DFT results

rev-vdW-DF2//r2SCAN+rVV10 predicts that F-covered Pd(111) at a coverage of 3.8 F atoms/nm², starting from the clean surface (0.79 nm² slab cell) (remark: its electronic state is in doubt; r2SCAN+rVV10 missed its lab check on level shifts; r2SCAN+rVV10's magnetism here may be an artefact) has a φ of 6.34 eV and a work function shift with respect to the unmodified surface of 0.84 eV.

rev-vdW-DF2//r2SCAN+rVV10 gives O-covered Rh(111) at a coverage of 24.1 O atoms/nm², starting from the clean surface (0.75 nm² slab cell) (remark: a rebuilt layer, which a real surface needn't reach; r2SCAN+rVV10 missed its lab check on level shifts; r2SCAN+rVV10's magnetism here may be an artefact) a φ of 5.86 eV and a work function shift with respect to the unmodified surface of 0.42 eV.

PBEsol on rescaled r2SCAN geometries predicts that an unsupported 1.11-nm-thick nanosheet with (110) faces, made of cubic tantalum carbide (TaC) (Fm-3m) (thickness of 7 atomic planes) (remark: this method missed its lab check on elements' work functions) has an electron work function of 4.12 eV.

r2SCAN+rVV10 gives initially bare Ir(100), after adsorbing 3.4 O per nm² (1.18 nm² cell) (remark: this method missed its lab check on level shifts) a φ of 6.02 eV and a work function shift with respect to the unmodified surface of 0.29 eV.

RPBE on rescaled r2SCAN geometries gives a free-standing 0.71 nm thick (111) film of Ag (Fm-3m) (3 atomic layers, with 6.9 O atoms/nm² adsorbed in an ordered layer on the top face) (remark: this method missed its lab check on elements' work functions) a WF (avg. of top and bottom faces) of 5.32 eV.

PBEsol on rescaled r2SCAN geometries predicts that a freestanding [100]-oriented nanowire, 1.03 nm in diameter, of cubic zirconium nitride (ZrN) (Fm-3m) (wire stoichiometry Zr16N16, 32 atoms in the 1D unit cell) (remark: this method missed its lab check on elements' work functions) has an electron work function of 2.35 eV.

rev-vdW-DF2 predicts that an adlayer of cod on Al/Cu-terminated η2-CuAl(001) (axes b < c < a) (1.23 nm² cell, cod: 1,5-cyclooctadiene) (remark: the surface itself rearranges) has a work function at a coverage of 3.2 per nm² of 4.15 eV and a layer-averaged Bader charge of the adsorbates at a surface density of 3.2 nm⁻² of -1.00 e.

PBEsol on rescaled r2SCAN geometries predicts that a freestanding [100]-oriented nanowire, 0.81 nm in diameter, of tetragonal Al3Hf (I4/mmm) (Al3Ti-type (D022), 12 atoms per axial period, composition Al9Hf3) (remark: this method missed its lab check on elements' work functions) has an electron work function of 3.92 eV.

rev-vdW-DF2 gives OH* on Al/Ru-terminated RuAl(110) (slab cell with a surface area of 1.01 nm²) (remark: the surface itself rearranges) a work function at a coverage of 13.8 per nm² of 3.74 eV, a layer-averaged Bader charge of the adsorbates at a surface density of 13.8 nm⁻² of -0.76 e, a work function at a coverage of 15.8 per nm² of 3.77 eV and a layer-averaged Bader charge of the adsorbates at a surface density of 15.8 nm⁻² of -0.78 e.

rev-vdW-DF2 gives the CN-covered Al/Cu-terminated θ-CuAl2(101) surface (slab cell with a surface area of 1.41 nm²) (remark: the surface itself rearranges; lies above a mixture of thinner and denser layers in rev-vdW-DF2) a work function at a coverage of 2.8 per nm² of 5.09 eV and a layer-averaged Bader charge of the adsorbates at a surface density of 2.8 nm⁻² of -0.88 e.

RPBE//r2SCAN+rVV10 gives the clean (100) surface of tungsten (0.80 nm² slab cell) (remark: r2SCAN+rVV10's magnetism here may be an artefact) a φ of 4.17 eV.

rev-vdW-DF2 gives an adlayer of Cp on Si/Ti-terminated C54-TiSi2(131) (axes a < b < c) (slab cell with a surface area of 1.84 nm²) a work function at a coverage of 0.5 per nm² of 4.28 eV, a layer-averaged Bader charge of the adsorbates at a surface density of 0.5 nm⁻² of -0.47 e, a work function at a coverage of 1.1 per nm² of 4.22 eV, a layer-averaged Bader charge of the adsorbates at a surface density of 1.1 nm⁻² of -0.49 e, a work function at a coverage of 1.6 per nm² of 4.18 eV and a layer-averaged Bader charge of the adsorbates at a surface density of 1.6 nm⁻² of -0.49 e.